DFT results

| compound | case | theory | remark | quadrupole coupling C_Q of ²H [MHz] | field-gradient asymmetry η |
|---|---|---|---|---|---|
| non-crystalline InGaZnO$_{4}$ formed by cooling at 270 kelvin per picosecond | H atom (of a hydroxyl; nearest O at 0.967 and 2.60 Å; its O has Ga at 1.86 Å (which has 4 O), In at 2.20 Å (5 O)) at interstitial H (charge -1; as a hydroxyl; nearest metals Ga at 2.5 Å, In at 2.7 Å, Zn at 3.0 Å, In at 3.4 Å and In at 3.5 Å) | DFT (r2SCAN) | such values missed their lab check, which had only other elements; a learned potential made the glass; it may ionize in a larger cell; metals trap two of the electrons, and in HSE06 such forms are almost never as stable as charge +1 | 0.297 | 0.07 |